At the transition-state theory on HSE06-D3(BJ)//r2SCAN+rVV10 with a CCSD(T) cluster correction level, the etch step (*O)SiF3 + CF3(g) → *O• + SiF3(CF3)(g) (CF3• breaking the last Si-O back bond, from the Si side; once the site has reacted with 1 HF) on a-SiO2 surface, F surface density 4.1 nm⁻² (initial Si site coordination: 3 F at 1.56/1.56/1.57 Å + 1 O at 1.60 Å, A_cell = 1.45 nm²) (remark: this method missed its lab check on barriers; one patch of a glass that a learned potential made; one site of one small amorphous model; semilocal DFT tends to lower or remove radicals' barriers; the surface is metastable, as it has a lower form) shows a log10 of the rate of crossing the barrier in s⁻¹ (from the gas at 1 Torr, per free site, 25 °C) of -47.1, a log10 of the rate of crossing the barrier in s⁻¹ (from the gas at 1 Torr, per free site, 250 °C) of -26.3, a log10 of the rate of crossing the barrier in s⁻¹ (from the gas at 1 Torr, per free site, 600 °C) of -15.0, a log10 of the rate constant of crossing the barrier in s⁻¹ (from the adsorbed state, 25 °C) of -40.3, a log10 of the rate constant of crossing the barrier in s⁻¹ (from the adsorbed state, 250 °C) of -18.1 and a log10 of the rate constant of crossing the barrier in s⁻¹ (from the adsorbed state, 600 °C) of -6.2.
At the rev-vdW-DF2//r2SCAN+rVV10 level, the reaction O-H* + BH3 → O-BH2* + H2 (first ligand exchange) on monoclinic HfO2(-111) bearing 2.3 terminal OH and 2.3 bridging OH per nm² (hydroxylated) (cell area 1.31 nm²) (remark: not checked against measurements) shows an adsorption energy before reaction (negative if bound) of -1.88 eV.